First-principles data

compound, system, functional, largest harmonic vibrational wave number ν̃ [cm^-1]
aqueous [Ru(C2H3N3)(OH)(H2O)4]²⁺, "octahedral, doublet, ligand bound by 1 ring N, protonated at ring N; ligand, in any protonation state: 1,2,3-triazole", B3LYP-D4/C-PCM with no outer waters, 3803
[MoCl3(H2O)3] dissolved in water, "octahedral quartet, three unpaired electrons", B3LYP-D4/C-PCM with no outer waters, 3800
aqueous [Zn(C2H3O2)(H2O)5]⁺, "octahedral, singlet, ligand bound by 1 carboxyl O; ligand, in any protonation state: acetate", B3LYP-D4/C-PCM with no outer waters, 3828
aqueous [Cu(C5H7NO4)(H2O)]⁻, "distorted T-shaped, singlet, ligand bound by 1 amine N and 1 carboxyl O; ligand, in any protonation state: L-glutamate", B3LYP-D4/C-PCM with no outer waters, 3791